Calculated properties

1. Cd2SeSO8 (Amm2, No. 38), biaxial ε_∥ = -1.6%, (001) plane: PBE+D3(BJ) calculated VBM–CBM gap 2.15 eV
2. double perovskite Ba2CoMoO6, at a pressure of 4.5 GPa: LAK calculated VBM–CBM gap 0.00 eV
3. VSe2, sheet: HSEsol calculated VBM–CBM gap 1.03 eV
4. InS, sheet, +0.8% uniaxial strain in its plane, at right angles to a shortest lattice vector: LDA calculated VBM–CBM gap 1.87 eV
5. Sc2AlN3 (P-3m1, No. 164), at a pressure of 3 GPa: PBEsol calculated VBM–CBM gap 0.30 eV
6. Ga6PAs2Sb3 (Pm, No. 6), ε_[001] = +1.5%, uniaxial: HSE06 (remark: doubtful: the step to a band edge, which was taken from another method's bands, may not hold here) calculated VBM–CBM gap 0.15 eV
7. Tl8C4Te2SeS (R3m, No. 160): HSE06 calculated VBM–CBM gap 0.00 eV
8. BaCaHfZrO6 (I-4, No. 82), biaxial ε_∥ = +1%, (100) plane: mBJ calculated VBM–CBM gap 4.88 eV
9. PbTiO3 (R3m, No. 160): HSE06 calculated VBM–CBM gap 3.57 eV
10. ordered Ge0.5Sn2.5N4 (F-43m, No. 216): HSE06@PBE calculated VBM–CBM gap 1.46 eV
11. Ga2BiCl (P-6m2, No. 187), same cell size and shape as Ga2SbCl: vdW-DF-C09 calculated VBM–CBM gap 0.00 eV
12. GaBNP (P3m1, No. 156): HSE06@PBE calculated VBM–CBM gap 1.25 eV
13. ordered Hf1.5Zr0.5N (Amm2, No. 38), (100) in-plane biaxial strain of +1.5%, no out-of-plane cell relaxation: PBE calculated VBM–CBM gap 0.00 eV
14. ScGaP2 (P3m1, No. 156), at a pressure of 6 GPa: GW (G0W0@PBE) calculated VBM–CBM gap 1.97 eV
15. wurtzite AlN (P63mc), -2.4% biaxial strain in the (0001) plane: HSE06 calculated VBM–CBM gap 6.15 eV [lab value: unstrained AlN (wurtzite, P63mc): band gap 6.2 eV (298 K)]
16. wurtzite InN (P63mc): HSE06 calculated VBM–CBM gap 0.60 eV [lab value: band gap 0.7 eV (300 K, direct)]